DFT results

## amorphous SiO2 with an areal OH density of 4.1 groups/nm², reaction O-H* + SiMe2(NMe2)2 → O-SiMe2(NMe2)* + HNMe2 (first ligand exchange), 1.45 nm² surface cell
r2SCAN+rVV10 results
remark: one patch of a glass that a learned potential made
zero-point correction to the adsorption energy before reaction: 0.00 eV